First-principles data

Compound, System, Theory, Remark, Increase in infrared intensity per cell (equivalent single line of the same height) [km/mol]
otherwise H-covered 3C-SiC(001)-2×1, "gain peak (mostly the Si-H stretch of SiH bonded to two C and Si) in the infrared difference spectrum (after less before, reacting groups only, field normal to the surface, 20 cm-1 line width) of the step C2H2(g) → C2H2* (at the two atoms of one dimer (bare Si and bare Si)), 1.5 nm² cell", r²SCAN+rVV10, not checked against measurements; the product may have lower forms, 16
hydroxylated (-111) surface of monoclinic HfO2 with 2.3 terminal OH/nm² and 2.3 bridging OH/nm², "gain peak (mostly the symmetric C-H stretch of CH2 bonded to two C) in the infrared difference spectrum (after less before, reacting groups only, field normal to the surface, 20 cm-1 line width) of the step O-H* + Si(nPr)Cl3 → O-Si(nPr)Cl2* + HCl, cell covering 1.3 square nanometres", r²SCAN+rVV10, not checked against measurements; the product may have lower forms, 37
"silicon (001) (clean, 2x1 reconstruction)", "gain peak (mostly the Ge-H stretch of GeH2 bonded to C and Si) in the infrared difference spectrum (after less before, reacting groups only, field normal to the surface, 20 cm-1 line width) of the step GeH3CH3(g) → GeH2CH3* + H* (at the two atoms of one dimer (bare Si and bare Si)), cell covering 2.4 square nanometres", r²SCAN+rVV10, not checked against measurements; the product may have lower forms, 32
pristine Ir(111) slab, "gain peak (mostly the antisymmetric deformation of CH3 bonded to C) in the infrared difference spectrum (after less before, reacting groups only, field normal to the surface, 20 cm-1 line width) of the step ZnEt2 → ZnEt* + Et*, cell covering 1.0 square nanometres", r²SCAN+rVV10, not checked against measurements; noisy force constants; the product may have lower forms, 1.5
α-cristobalite SiO2(101) with 4.9 single silanols per nm², "gain peak (mostly the O-H stretch of hydrogen-bonded OH bonded to Si) in the infrared difference spectrum (after less before, reacting groups only, field normal to the surface, 20 cm-1 line width) of the step O-Ru(EtCp)* + N2H4 → O-Ru(NHNH2)* + EtCpH (earlier: Ru(EtCp)(dmpd) binds at O-H and loses dmpd as Hdmpd; dmpd = 2,4-dimethylpentadienyl), 1.6 nm² cell", r²SCAN+rVV10, not checked against measurements; the product may have lower forms, 550
hydroxylated α-Al2O3(0001) with a bridging OH density of 15.3 nm⁻², "gain peak (mostly the symmetric C-H stretch of CH3 bonded to O) in the infrared difference spectrum (after less before, reacting groups only, field normal to the surface, 20 cm-1 line width) of the step O-H* + SiPh(OMe)3 → O-SiPh(OMe)2* + MeOH, cell covering 1.4 square nanometres", r²SCAN+rVV10, not checked against measurements; the product may have lower forms, 37
hydroxylated h-La2O3(0001) (10.0 OH nm⁻²), "gain peak (mostly the O-H stretch of weakly hydrogen-bonded OH bonded to three La; the 2nd highest in wavenumber of 3 such) in the infrared difference spectrum (after less before, reacting groups only, field normal to the surface, 20 cm-1 line width) of the step O-H* + HfCl4 → O-HfCl3* + HCl, cell covering 1.2 square nanometres", r²SCAN+rVV10, not checked against measurements; one of several forms of this termination; the product may have lower forms, 34
pristine Al(111) slab, "gain peak (mostly the symmetric C-H stretch of CH3 bonded to N; the higher in wavenumber of 2 such) in the infrared difference spectrum (after less before, reacting groups only, field normal to the surface, 20 cm-1 line width) of the step Hf(NMe2)4 → Hf(NMe2)3* + NMe2*, cell covering 1.1 square nanometres", r²SCAN+rVV10, not checked against measurements; the product may have lower forms, 70